Simulation summary

Formula, System, Functional, Remark, Result
the gas-phase oxidative addition Ir(CH2CHCH2)(CO)2 + NH3 → IrH(CH2CHCH2)(NH2)(CO)2, -, transition-state theory with Eckart tunneling on r²SCAN-D4//ωB97X-D3(BJ), the same calculation in ωB97M-V missed its lab check on rates; may be far slower at low pressure, log₁₀ of the second-order rate constant (cm³ molecule⁻¹ s⁻¹) in the infinite-pressure limit at 100 °C -30.6; log₁₀ of the second-order rate constant (cm³ molecule⁻¹ s⁻¹) in the infinite-pressure limit at 200 °C -27.0; log₁₀ of the second-order rate constant (cm³ molecule⁻¹ s⁻¹) in the infinite-pressure limit at 300 °C -24.6; log₁₀ of the second-order rate constant (cm³ molecule⁻¹ s⁻¹) in the infinite-pressure limit at 400 °C -22.9
gas-phase reaction SiCl(CH3)3 + SiH3N(CH3)2 → SiCl(CH3)2(N(CH3)2) + SiH3CH3, -, transition-state theory with Eckart tunneling on PW6B95-D3(BJ)//ωB97X-D3(BJ), not checked against measurements, log₁₀ of the second-order rate constant (cm³ molecule⁻¹ s⁻¹) in the infinite-pressure limit at 100 °C -40.8; log₁₀ of the second-order rate constant (cm³ molecule⁻¹ s⁻¹) in the infinite-pressure limit at 200 °C -35.7; log₁₀ of the second-order rate constant (cm³ molecule⁻¹ s⁻¹) in the infinite-pressure limit at 300 °C -32.4; log₁₀ of the second-order rate constant (cm³ molecule⁻¹ s⁻¹) in the infinite-pressure limit at 400 °C -30.0
gas-phase ligand exchange Ru(EtCp)(dmpd) + AlH3 → RuH(dmpd) + AlH2(EtCp), "dmpd: 2,4-dimethylpentadienyl", transition-state theory with Eckart tunneling on PBE0-D3(BJ)//ωB97X-D3(BJ), "not checked against measurements; in ωB97M-V at 300 °C it's limited by the products' separation, so only an upper bound; one step's saddle wasn't found in DFT", log₁₀ of the second-order rate constant (cm³ molecule⁻¹ s⁻¹) in the infinite-pressure limit at 100 °C -35.3; log₁₀ of the second-order rate constant (cm³ molecule⁻¹ s⁻¹) in the infinite-pressure limit at 200 °C -29.1; log₁₀ of the second-order rate constant (cm³ molecule⁻¹ s⁻¹) in the infinite-pressure limit at 300 °C -25.1; log₁₀ of the second-order rate constant (cm³ molecule⁻¹ s⁻¹) in the infinite-pressure limit at 400 °C -22.3
reaction of TaF5 with HCOOH to form Ta(HCOO)F4 and HF in the gas phase, -, transition-state theory with Eckart tunneling on CCSD(T)//ωB97X-D3(BJ), "the same calculation in ωB97M-V missed its lab check on rates; overstated, as the saddle lies below the reactants; its basis overbinds saddles with such heavy atoms, so the barrier is probably too low", log₁₀ of the second-order rate constant (cm³ molecule⁻¹ s⁻¹) in the infinite-pressure limit at 100 °C -13.0; log₁₀ of the second-order rate constant (cm³ molecule⁻¹ s⁻¹) in the infinite-pressure limit at 200 °C -13.4; log₁₀ of the second-order rate constant (cm³ molecule⁻¹ s⁻¹) in the infinite-pressure limit at 300 °C -13.5; log₁₀ of the second-order rate constant (cm³ molecule⁻¹ s⁻¹) in the infinite-pressure limit at 400 °C -13.6
metathesis reaction CuCl + SiH2I2 → CuI + SiH2ClI in the gas phase, -, transition-state theory with Eckart tunneling on PW6B95-D3(BJ)//ωB97X-D3(BJ), "not checked against measurements; overstated, as the saddle lies below the reactants", log₁₀ of the second-order rate constant (cm³ molecule⁻¹ s⁻¹) in the infinite-pressure limit at 100 °C -9.6; log₁₀ of the second-order rate constant (cm³ molecule⁻¹ s⁻¹) in the infinite-pressure limit at 200 °C -9.7; log₁₀ of the second-order rate constant (cm³ molecule⁻¹ s⁻¹) in the infinite-pressure limit at 300 °C -10.0; log₁₀ of the second-order rate constant (cm³ molecule⁻¹ s⁻¹) in the infinite-pressure limit at 400 °C -10.4
gas-phase silylation reaction GeH4 + SiH4 → GeH3SiH3 + H2, -, transition-state theory with Eckart tunneling on r²SCAN-D4//ωB97X-D3(BJ), not checked against measurements, log₁₀ of the second-order rate constant (cm³ molecule⁻¹ s⁻¹) in the infinite-pressure limit at 100 °C -47.7; log₁₀ of the second-order rate constant (cm³ molecule⁻¹ s⁻¹) in the infinite-pressure limit at 200 °C -40.4; log₁₀ of the second-order rate constant (cm³ molecule⁻¹ s⁻¹) in the infinite-pressure limit at 300 °C -35.3; log₁₀ of the second-order rate constant (cm³ molecule⁻¹ s⁻¹) in the infinite-pressure limit at 400 °C -31.7
the gas-phase reaction Al(CH3CH(CH3)O)(CH3)2 + Si(O)(OSiH3)3 → Al(CH3CH(CH2)O)(CH3)2 + Si(OH)(OSiH3)3, "second reactant: a molecular model of a non-bridging oxygen, which is an Si-O radical; surface modeled: silica", transition-state theory with Eckart tunneling on ωB97M-V//ωB97X-D3(BJ), "not checked against measurements; in ωB97M-V at 300 °C it's limited by collisions, so only an upper bound; the pair has a much lower bound form, so the molecule may stay on the site instead; overstated, as the saddle lies below the reactants; the pair may be trapped as a complex", log₁₀ of the second-order rate constant (cm³ molecule⁻¹ s⁻¹) in the infinite-pressure limit at 100 °C -9.6; log₁₀ of the second-order rate constant (cm³ molecule⁻¹ s⁻¹) in the infinite-pressure limit at 200 °C -9.5; log₁₀ of the second-order rate constant (cm³ molecule⁻¹ s⁻¹) in the infinite-pressure limit at 300 °C -9.5; log₁₀ of the second-order rate constant (cm³ molecule⁻¹ s⁻¹) in the infinite-pressure limit at 400 °C -10.0
addition reaction WO2Cl2 + Si2H6 → W(SiH3O)2Cl2 in the gas phase, -, transition-state theory with Eckart tunneling on PBE0-D3(BJ)//ωB97X-D3(BJ), "not checked against measurements; spin-contaminated; needs a change of spin, so may be far slower; may be far slower at low pressure; a path in another spin may be far faster; strong spin-orbit coupling is left out", log10 of the HPL rate coefficient (cm³ molecule⁻¹ s⁻¹) on the singlet PES at 100 °C -40.8; log10 of the HPL rate coefficient (cm³ molecule⁻¹ s⁻¹) on the singlet PES at 200 °C -35.3; log10 of the HPL rate coefficient (cm³ molecule⁻¹ s⁻¹) on the singlet PES at 300 °C -31.7; log10 of the HPL rate coefficient (cm³ molecule⁻¹ s⁻¹) on the singlet PES at 400 °C -29.1
gas-phase silylation reaction Al(CH3)3 + Si2H6 → Al(SiH3)(CH3)2 + SiH3CH3, -, transition-state theory with Eckart tunneling on PBE0-D3(BJ)//ωB97X-D3(BJ), not checked against measurements, log₁₀ of the second-order rate constant (cm³ molecule⁻¹ s⁻¹) in the infinite-pressure limit at 100 °C -30.7; log₁₀ of the second-order rate constant (cm³ molecule⁻¹ s⁻¹) in the infinite-pressure limit at 200 °C -27.3; log₁₀ of the second-order rate constant (cm³ molecule⁻¹ s⁻¹) in the infinite-pressure limit at 300 °C -25.1; log₁₀ of the second-order rate constant (cm³ molecule⁻¹ s⁻¹) in the infinite-pressure limit at 400 °C -23.5
gas-phase oxidative addition CoCp(CO) + CH3OH → CoH(CH3O)Cp(CO), -, transition-state theory with Eckart tunneling on ωB97M-V//ωB97X-D3(BJ), "this method missed its lab check on rates; needs a change of spin, so may be far slower; may be far slower at low pressure", log10 of the HPL rate coefficient (cm³ molecule⁻¹ s⁻¹) on the singlet PES at 100 °C -29.8; log10 of the HPL rate coefficient (cm³ molecule⁻¹ s⁻¹) on the singlet PES at 200 °C -26.8; log10 of the HPL rate coefficient (cm³ molecule⁻¹ s⁻¹) on the singlet PES at 300 °C -24.8; log10 of the HPL rate coefficient (cm³ molecule⁻¹ s⁻¹) on the singlet PES at 400 °C -23.3
reaction of MoF5 with HI to form MoF4I and HF in the gas phase, -, transition-state theory with Eckart tunneling on r²SCAN-D4//ωB97X-D3(BJ), the same calculation in ωB97M-V missed its lab check on rates, log₁₀ of the second-order rate constant (cm³ molecule⁻¹ s⁻¹) in the infinite-pressure limit at 100 °C -14.1; log₁₀ of the second-order rate constant (cm³ molecule⁻¹ s⁻¹) in the infinite-pressure limit at 200 °C -13.9; log₁₀ of the second-order rate constant (cm³ molecule⁻¹ s⁻¹) in the infinite-pressure limit at 300 °C -13.8; log₁₀ of the second-order rate constant (cm³ molecule⁻¹ s⁻¹) in the infinite-pressure limit at 400 °C -13.7
addition reaction WOCl4 + H2O → W(OH)2Cl4 in the gas phase, -, transition-state theory with Eckart tunneling on ωB97M-V//ωB97X-D3(BJ), not checked against measurements; may be far slower at low pressure, log₁₀ of the second-order rate constant (cm³ molecule⁻¹ s⁻¹) in the infinite-pressure limit at 100 °C -25.8; log₁₀ of the second-order rate constant (cm³ molecule⁻¹ s⁻¹) in the infinite-pressure limit at 200 °C -23.3; log₁₀ of the second-order rate constant (cm³ molecule⁻¹ s⁻¹) in the infinite-pressure limit at 300 °C -21.5; log₁₀ of the second-order rate constant (cm³ molecule⁻¹ s⁻¹) in the infinite-pressure limit at 400 °C -20.3
the gas-phase ligand exchange Ni(acac)2 + AlH3 → NiH(acac) + AlH2(acac), acac: acetylacetonate, transition-state theory with Eckart tunneling on ωB97M-V//ωB97X-D3(BJ), "not checked against measurements; in ωB97M-V at 300 °C it's limited by collisions, so only an upper bound; a ground state's spin is unsure; overstated, as the saddle lies below the reactants", log₁₀ of the second-order rate constant (cm³ molecule⁻¹ s⁻¹) in the infinite-pressure limit at 100 °C -9.4; log₁₀ of the second-order rate constant (cm³ molecule⁻¹ s⁻¹) in the infinite-pressure limit at 200 °C -9.3; log₁₀ of the second-order rate constant (cm³ molecule⁻¹ s⁻¹) in the infinite-pressure limit at 300 °C -9.3; log₁₀ of the second-order rate constant (cm³ molecule⁻¹ s⁻¹) in the infinite-pressure limit at 400 °C -9.2
the gas-phase protolysis WOCl4 + CH3OH → WO(CH3O)Cl3 + HCl, -, transition-state theory with Eckart tunneling on ωB97M-V//ωB97X-D3(BJ), this method missed its lab check on rates, log₁₀ of the second-order rate constant (cm³ molecule⁻¹ s⁻¹) in the infinite-pressure limit at 100 °C -13.8; log₁₀ of the second-order rate constant (cm³ molecule⁻¹ s⁻¹) in the infinite-pressure limit at 200 °C -13.9; log₁₀ of the second-order rate constant (cm³ molecule⁻¹ s⁻¹) in the infinite-pressure limit at 300 °C -13.9; log₁₀ of the second-order rate constant (cm³ molecule⁻¹ s⁻¹) in the infinite-pressure limit at 400 °C -13.8
the gas-phase ligand exchange Ir(acac)(CO)2 + Al(CH3)2Cl → IrCl(CO)2 + Al(acac)(CH3)2, acac: acetylacetonate, transition-state theory with Eckart tunneling on PW6B95-D3(BJ)//ωB97X-D3(BJ), "not checked against measurements; overstated, as the saddle lies below the reactants", log₁₀ of the second-order rate constant (cm³ molecule⁻¹ s⁻¹) in the infinite-pressure limit at 100 °C -10.2; log₁₀ of the second-order rate constant (cm³ molecule⁻¹ s⁻¹) in the infinite-pressure limit at 200 °C -11.3; log₁₀ of the second-order rate constant (cm³ molecule⁻¹ s⁻¹) in the infinite-pressure limit at 300 °C -12.0; log₁₀ of the second-order rate constant (cm³ molecule⁻¹ s⁻¹) in the infinite-pressure limit at 400 °C -12.5
gas-phase oxidative addition of CH3OH to Ru(CO)4 to form RuH(CH3O)(CO)4, -, transition-state theory with Eckart tunneling on PBE0-D3(BJ)//ωB97X-D3(BJ), the same calculation in ωB97M-V missed its lab check on rates; may be far slower at low pressure, log₁₀ of the second-order rate constant (cm³ molecule⁻¹ s⁻¹) in the infinite-pressure limit at 100 °C -24.7; log₁₀ of the second-order rate constant (cm³ molecule⁻¹ s⁻¹) in the infinite-pressure limit at 200 °C -22.6; log₁₀ of the second-order rate constant (cm³ molecule⁻¹ s⁻¹) in the infinite-pressure limit at 300 °C -21.2; log₁₀ of the second-order rate constant (cm³ molecule⁻¹ s⁻¹) in the infinite-pressure limit at 400 °C -20.2
gas-phase reaction WCl5 + cyclo[NHSiH2NHSiH2] → W(NHSiH2NHSiH2Cl)Cl4, second reactant: a molecular model of a silazane ring of two Si; surface modeled: silicon nitride, transition-state theory with Eckart tunneling on ωB97M-V//ωB97X-D3(BJ), "not checked against measurements; a structure keeps a stray imaginary mode; overstated, as the saddle lies below the reactants; strong spin-orbit coupling is left out", log₁₀ of the second-order rate constant (cm³ molecule⁻¹ s⁻¹) in the infinite-pressure limit at 100 °C -9.6; log₁₀ of the second-order rate constant (cm³ molecule⁻¹ s⁻¹) in the infinite-pressure limit at 200 °C -9.6; log₁₀ of the second-order rate constant (cm³ molecule⁻¹ s⁻¹) in the infinite-pressure limit at 300 °C -10.2; log₁₀ of the second-order rate constant (cm³ molecule⁻¹ s⁻¹) in the infinite-pressure limit at 400 °C -10.8
reaction of InCl3 with HI to form InCl2I and HCl in the gas phase, -, transition-state theory with Eckart tunneling on PBE0-D3(BJ)//ωB97X-D3(BJ), "the same calculation in ωB97M-V missed its lab check on rates; overstated, as the saddle lies below the reactants", log₁₀ of the second-order rate constant (cm³ molecule⁻¹ s⁻¹) in the infinite-pressure limit at 100 °C -9.9; log₁₀ of the second-order rate constant (cm³ molecule⁻¹ s⁻¹) in the infinite-pressure limit at 200 °C -10.3; log₁₀ of the second-order rate constant (cm³ molecule⁻¹ s⁻¹) in the infinite-pressure limit at 300 °C -10.7; log₁₀ of the second-order rate constant (cm³ molecule⁻¹ s⁻¹) in the infinite-pressure limit at 400 °C -11.0
gas-phase oxidative addition of H2O to RhCl(CO)2 to form RhH(OH)Cl(CO)2, -, transition-state theory with Eckart tunneling on PBE0-D3(BJ)//ωB97X-D3(BJ), the same calculation in ωB97M-V missed its lab check on rates; may be far slower at low pressure, log₁₀ of the second-order rate constant (cm³ molecule⁻¹ s⁻¹) in the infinite-pressure limit at 100 °C -24.1; log₁₀ of the second-order rate constant (cm³ molecule⁻¹ s⁻¹) in the infinite-pressure limit at 200 °C -21.9; log₁₀ of the second-order rate constant (cm³ molecule⁻¹ s⁻¹) in the infinite-pressure limit at 300 °C -20.4; log₁₀ of the second-order rate constant (cm³ molecule⁻¹ s⁻¹) in the infinite-pressure limit at 400 °C -19.3
gas-phase ligand exchange Nb((CH3)3CN)(N(CH3)2)3 + BH3 → NbH((CH3)3CN)(N(CH3)2)2 + BH2N(CH3)2, -, transition-state theory with Eckart tunneling on r²SCAN-D4//ωB97X-D3(BJ), "not checked against measurements; in ωB97M-V at 300 °C it's limited by collisions, so only an upper bound; overstated, as the saddle lies below the reactants; a second search found a slower path, over a saddle", log₁₀ of the second-order rate constant (cm³ molecule⁻¹ s⁻¹) in the infinite-pressure limit at 100 °C -9.2; log₁₀ of the second-order rate constant (cm³ molecule⁻¹ s⁻¹) in the infinite-pressure limit at 200 °C -9.2; log₁₀ of the second-order rate constant (cm³ molecule⁻¹ s⁻¹) in the infinite-pressure limit at 300 °C -9.1; log₁₀ of the second-order rate constant (cm³ molecule⁻¹ s⁻¹) in the infinite-pressure limit at 400 °C -9.1
gas-phase protolytic ligand exchange between TiBr4 and HN(CH3)2 forming Ti(N(CH3)2)Br3 and HBr, -, transition-state theory with Eckart tunneling on PBE0-D3(BJ)//ωB97X-D3(BJ), the same calculation in ωB97M-V missed its lab check on rates, log₁₀ of the second-order rate constant (cm³ molecule⁻¹ s⁻¹) in the infinite-pressure limit at 100 °C -18.2; log₁₀ of the second-order rate constant (cm³ molecule⁻¹ s⁻¹) in the infinite-pressure limit at 200 °C -17.3; log₁₀ of the second-order rate constant (cm³ molecule⁻¹ s⁻¹) in the infinite-pressure limit at 300 °C -16.7; log₁₀ of the second-order rate constant (cm³ molecule⁻¹ s⁻¹) in the infinite-pressure limit at 400 °C -16.3
the gas-phase abstraction TiCpCl3 + CH3 → TiCpCl2 + CH3Cl, -, transition-state theory with Eckart tunneling on PW6B95-D3(BJ)//ωB97X-D3(BJ), not checked against measurements, log₁₀ of the second-order rate constant (cm³ molecule⁻¹ s⁻¹) in the infinite-pressure limit at 100 °C -17.5; log₁₀ of the second-order rate constant (cm³ molecule⁻¹ s⁻¹) in the infinite-pressure limit at 200 °C -16.7; log₁₀ of the second-order rate constant (cm³ molecule⁻¹ s⁻¹) in the infinite-pressure limit at 300 °C -16.1; log₁₀ of the second-order rate constant (cm³ molecule⁻¹ s⁻¹) in the infinite-pressure limit at 400 °C -15.7
reaction of MoF6 with CH3OH to form Mo(CH3O)F5 and HF in the gas phase, -, transition-state theory with Eckart tunneling on ωB97M-V//ωB97X-D3(BJ), this method missed its lab check on rates, log₁₀ of the second-order rate constant (cm³ molecule⁻¹ s⁻¹) in the infinite-pressure limit at 100 °C -20.5; log₁₀ of the second-order rate constant (cm³ molecule⁻¹ s⁻¹) in the infinite-pressure limit at 200 °C -19.1; log₁₀ of the second-order rate constant (cm³ molecule⁻¹ s⁻¹) in the infinite-pressure limit at 300 °C -18.2; log₁₀ of the second-order rate constant (cm³ molecule⁻¹ s⁻¹) in the infinite-pressure limit at 400 °C -17.6
gas-phase silylation MoHCp(CO)3 + SiH4 → Mo(SiH3)Cp(CO)3 + H2, -, transition-state theory with Eckart tunneling on ωB97M-V//ωB97X-D3(BJ), "not checked against measurements; part of the path wasn't followed, so the barrier may be higher", log₁₀ of the second-order rate constant (cm³ molecule⁻¹ s⁻¹) in the infinite-pressure limit at 100 °C -40.0; log₁₀ of the second-order rate constant (cm³ molecule⁻¹ s⁻¹) in the infinite-pressure limit at 200 °C -34.2; log₁₀ of the second-order rate constant (cm³ molecule⁻¹ s⁻¹) in the infinite-pressure limit at 300 °C -30.4; log₁₀ of the second-order rate constant (cm³ molecule⁻¹ s⁻¹) in the infinite-pressure limit at 400 °C -27.6